Calculated properties

According to r2SCAN+rVV10, Cs4PuS4 (I-42m) has an electron density of states mass of 30 m_e, an effective density of conduction states at 300 K of 4.2e+21 per cm³, a distance to the next conduction band of its spin of 0.00 eV, a hole mass of 17 m_e, a hole density of states mass of 11 m_e and an effective density of valence states at 300 K of 9.5e+20 per cm³.

According to r2SCAN, superhydrous phase B (Mg10Si3O14(OH)4) (Pnnm, #58) has an electron density of states mass of 0.41 m_e, an effective density of conduction states at 300 K of 6.5e+18 per cm³, a distance to the next conduction band of 0.81 eV, a hole mass of 5.8 m_e, a hole density of states mass of 4.2 m_e and an effective density of valence states at 300 K of 2.2e+20 per cm³.

According to r2SCAN+rVV10, KLiThBr6 (P-31c, #163) has an electron density of states mass of 37 m_e, an effective density of conduction states at 300 K of 5.7e+21 per cm³, a distance to the next conduction band of 0.00 eV, a hole mass of 10 m_e, a hole density of states mass of 20 m_e and an effective density of valence states at 300 K of 2.2e+21 per cm³.

According to r2SCAN, FrLi(NH2)2 (P6222) has an electron density of states mass of 0.39 m_e, an effective density of conduction states at 300 K of 6.1e+18 per cm³, a distance to the next conduction band of 1.55 eV, a hole mass of 5.0 m_e, a hole density of states mass of 13 m_e and an effective density of valence states at 300 K of 1.2e+21 per cm³.

At the r2SCAN level, CaMg2TeO6 (R3) shows an electron density of states mass of 0.52 m_e, an effective density of conduction states at 300 K of 9.3e+18 per cm³, a distance to the next conduction band of 3.69 eV, a hole mass of 8.5 m_e, a hole density of states mass of 26 m_e and an effective density of valence states at 300 K of 3.3e+21 per cm³.

At the r2SCAN+rVV10 level, HgCdTe2 (Cm, #8) shows an electron density of states mass of 0.036 m_e, an effective density of conduction states at 300 K of 1.7e+17 per cm³, a distance to the next conduction band of 0.82 eV, a hole mass of 0.77 m_e, a hole density of states mass of 1.1 m_e and an effective density of valence states at 300 K of 2.8e+19 per cm³.

According to r2SCAN, CsAgSnF6 (P312) has an electron density of states mass of 0.67 m_e, an effective density of conduction states at 300 K of 1.4e+19 per cm³, a distance to the next conduction band of 3.36 eV, a hole density of states mass of 43 m_e, an effective density of valence states at 300 K of 7e+21 per cm³ and a distance to the next valence band of 0.00 eV.

According to r2SCAN, Rb5SbO5 (C2, #5) has an electron density of states mass of 0.43 m_e, an effective density of conduction states at 300 K of 7.1e+18 per cm³, a distance to the next conduction band of 1.83 eV, a hole mass of 6.4 m_e, a hole density of states mass of 14 m_e and an effective density of valence states at 300 K of 1.3e+21 per cm³.

At the r2SCAN level, Ba2Cu2AlF11 (P32) shows an electron density of states mass of 23 m_e, an effective density of conduction states at 300 K of 2.7e+21 per cm³, a distance to the next conduction band of its spin of 0.07 eV, a distance to the conduction bottom of the other spin of 0.00 eV, a hole density of states mass of 23 m_e and an effective density of valence states at 300 K of 2.7e+21 per cm³.

At the r2SCAN level, CuCrTiS4 (P2, #3) shows an electron density of states mass of 4.0 m_e, an effective density of conduction states at 300 K of 2e+20 per cm³, a distance to the next conduction band of its spin of 0.00 eV, a hole mass of 0.75 m_e, a hole density of states mass of 1.1 m_e and an effective density of valence states at 300 K of 3.1e+19 per cm³.

According to r2SCAN+rVV10, CsTlPdCl4 (Pmmm) has an electron density of states mass of 2.0 m_e, an effective density of conduction states at 300 K of 6.9e+19 per cm³, a distance to the next conduction band of 3.05 eV, a hole mass of 2.7 m_e, a hole density of states mass of 3.7 m_e and an effective density of valence states at 300 K of 1.8e+20 per cm³.

At the r2SCAN level, KGaH4 (P4_2/nmc, #137) shows an electron density of states mass of 0.80 m_e, an effective density of conduction states at 300 K of 1.8e+19 per cm³, a distance to the next conduction band of 0.03 eV, a hole mass of 2.3 m_e, a hole density of states mass of 3.9 m_e and an effective density of valence states at 300 K of 1.9e+20 per cm³.

At the r2SCAN level, CeCdPa2O8 (I-4m2, #119) shows an electron density of states mass of 14 m_e, an effective density of conduction states at 300 K of 1.3e+21 per cm³, a distance to the next conduction band of 0.00 eV, a hole mass of 1.5 m_e, a hole density of states mass of 5.0 m_e and an effective density of valence states at 300 K of 2.8e+20 per cm³.

According to r2SCAN+rVV10, C12H14N2OS (P-1) has an electron density of states mass of 8.7 m_e, an effective density of conduction states at 300 K of 6.4e+20 per cm³, a distance to the next conduction band of 0.02 eV, a hole mass of 9.4 m_e, a hole density of states mass of 9.2 m_e and an effective density of valence states at 300 K of 7e+20 per cm³.

According to r2SCAN+rVV10, AmO2(IO3)2 (P2_1/c, #14) has an electron density of states mass of 8.7 m_e, an effective density of conduction states at 300 K of 6.5e+20 per cm³, a distance to the next conduction band of its spin of 0.00 eV, a hole mass of 7.9 m_e, a hole density of states mass of 7.8 m_e and an effective density of valence states at 300 K of 5.5e+20 per cm³.

According to r2SCAN, BaUTiO6 (P21/c) has an electron density of states mass of 31 m_e, an effective density of conduction states at 300 K of 4.2e+21 per cm³, a distance to the next conduction band of 0.00 eV, a hole mass of 1.7 m_e, a hole density of states mass of 1.7 m_e and an effective density of valence states at 300 K of 5.8e+19 per cm³.